Simulation summary

Se₄TeTi (Cmc2₁) by optB86b-vdW → E_exf per unit area 20.1 meV/Å^2
Pd₂Se₃Tl (R-3m), (0001) surface plane by r2SCAN+rVV10 → ionization energy 5.19 eV
Rh₂Th (P6₃/mmc), (10-12) surface plane by GGA-PBE → surface energy per unit area 1.33 J/m2
Si(BO3)Cl (Cc), orbitals: B Cl O Si by r2SCAN+rVV10 → theoretical energy gap of a single layer in vacuum 7.09 eV
AlN: AlN with 2 B and 1 Si added, and 2 Al removed, in charge state +2, structure a2893c by r²SCAN → energy relative to the starting structure -3.08 eV
carbon-doped hBN (C replacing B at (0,-1), (0,0), (1,0) and N at (-1,-2), (0,-1), (0,-2)) subjected to (−1, −1)% strain by HSE06 → S (Huang-Rhys factor) 2.14, Stark-effect dipole moment change 12.2 D, triplet energy E_T 1.43 eV
solid solution of 40 mol% GaAs in AlAs, Be-doped at a level of 10^19.3 cm⁻³, grown under hydrogen (10^−1 bar, 900 °C, anion share 0.66) and thermally annealed at 450 °C by r2SCAN → log₁₀ of the hole density in cm⁻³ 19.30, supersaturation of the dopant -0.522 eV
NbRhSb (Pnma) by r2SCAN+rVV10 → theoretical density 9.98 g/cc, energy above the lowest-energy combination of other phases 191 meV/atom, cohesive energy E_c 5.53 eV/atom, density of states at the Fermi energy 0.38 per eV per atom